First-principles data

dissociation of adsorbed cyclo[CCHCH2CH(O)CHCH] into cyclo[CCHCHCH(O)CHCH]* and H* on Ru(10-15)
functional: optB88-vdW//rev-vdW-DF2
remark: the same calculation in rev-vdW-DF2 missed its lab check
Ea from the adsorbed reactant: 0.53 eV

decomposition of adsorbed CCHCHCCHC to adsorbed CCHCHC and adsorbed CHC on the Ni(111) surface
functional: optB88-vdW//rev-vdW-DF2
remark: the same calculation in rev-vdW-DF2 missed its lab check; the barrier may be too low, as DFT didn't follow the whole path
Ea from the adsorbed reactant: 1.21 eV

[MoO3(C2H4NO2)(C2H5NO2)]⁻(aq), octahedral, singlet, ligand bound by 1 amine N and 2 carboxyl O, protonated at amine N; ligand, in any protonation state: glycinate
functional: ωB97M-V/SMD//B3LYP-D4 with 12 explicit outer waters
net intrinsic atomic orbital charge of the outer-sphere water molecules: -0.35 e

clean (100)-oriented TiN surface, reaction MoCp2H2 → C10H11Mo* + H* (by C-H scission, with the H going to the surface's N; MoCp2H2 = bis(cyclopentadienyl)dihydridomolybdenum), 1.16 nm² supercell, gas pressure 10 Pa
functional: transition-state theory on r²SCAN+rVV10
remark: this method missed its lab check on sticking probabilities; a higher saddle may lie on the way; crowded by its periodic images; the adsorbed molecule has a nearly broken bond; with estimated vibrations
log10 of the pre-exponential factor for the reaction from the adsorbed state in s⁻¹ at 250 °C: 13.2
log10 of the first-order rate constant for reaction of the adsorbed species, in s⁻¹, at 250 °C: 1.3

NH2/H-terminated AlN(10-10) (one NH2 on each surface Al, one H on each surface N), band of the wag of NH2 bonded to Al (mixed with the torsion of NH2 bonded to Al; 5 modes per cell) at the reacting site before the step N-H* + MoO2Cl2 → N-MoO2Cl* + HCl, in-plane cell area of 0.9 nm²
functional: GGA-PBEsol
remark: not checked against measurements; less sure, as it couples to atoms that were held
out-of-plane IR intensity per cell: 3.4 km/mol

borosilicate glass (BSG) with 4 B atoms per 15 Si atoms (Si30B8O72 cell), reaction B-O + H2O → B-OH + H-O of one molecule with one B-O bond, at one 1.37 Å bond picked for a low transition state, with the attacked B bonded to 3 O, and the leaving O to 1 B and 1 Si at an angle of 124° to the bond, in the product
functional: r²SCAN+rVV10
remark: the glass is a bond-switching model
net charge on the attacked B by Bader partitioning: 2.42 e
q_Bader(leaving O): -1.50 e
net Bader charge on the reacting molecule's O: -1.42 e
Bader charge on the transferred H atom: 0.69 e

abstraction reaction Ga(CH3)3 + CH3 → Ga(CH2)(CH3)2 + CH4 in the gas phase
functional: ωB97M-V//ωB97X-D3(BJ)
enthalpy of reaction at 298 K: -23.6 kJ mol⁻¹
ΔGr at 1 bar and 100 °C: -23.1 kJ mol⁻¹
ΔGr at 1 bar and 200 °C: -23.2 kJ mol⁻¹
ΔGr at 1 bar and 300 °C: -23.3 kJ mol⁻¹
ΔGr at 1 bar and 400 °C: -23.4 kJ mol⁻¹

Si0.5Ge0.5(100)-(2×1), with one H on each dimer atom, etch step (*Ge)(*Si)Si(OH)2 + H2O(g) → (*Ge)Si(OH)3 + *SiH (H2O breaking the Si-Si back bond; once the site has reacted with 1 H2O), at the Si that starts bonded to O at 1.64, O at 1.65, Si at 2.36 and Ge at 2.41 Å, whose 2.36 Å bond breaks, 1.22 nm² cell
functional: rev-vdW-DF2//r²SCAN+rVV10
remark: not checked against measurements; one random arrangement of the alloy
initial-state adsorption energy Ead (negative for binding): -0.47 eV
relative energy of the product (separated reactants = 0): -0.82 eV